Calculated properties

CsRb2Ir3S6 [Cm] by HSE06 → lowest ω_opt(Γ) (< 0 if imaginary) 69.61 cm-1
Hf2SnSb3 [P-4m2], (100) in-plane biaxial strain of +0.75% by PET-OMAD-S (machine-learned potential) → lowest ω_opt(Γ) (< 0 if imaginary) 65.50 cm-1
magnesium aluminate spinel [Fd-3m] by r2SCAN → lowest ω_opt(Γ) (< 0 if imaginary) 265.8 cm-1, lattice thermal conductivity (κxx + κyy + κzz)/3 at 300 K 35.86 W m⁻¹ K⁻¹, isotopically pure lattice thermal conductivity κ_pure at 300 K, averaged over x, y and z 36.33 W m⁻¹ K⁻¹; vs observed: thermal conductivity 15.1 W/(m K) (spinel, ceramic)
B20 cobalt monosilicide [P2_13], uniaxial [110] strain of +2.4% by SG4 → lowest ω_opt(Γ) (< 0 if imaginary) 196.7 cm-1